Calculated properties

## CoGa5Sm (P4/mmm)
r2SCAN meta-GGA results
remark: 4f moments left out
net moment: 0.00 μB per atom

## C8HgMg15 (F-43m)
r²SCANh results
net moment: 0.00 μB per atom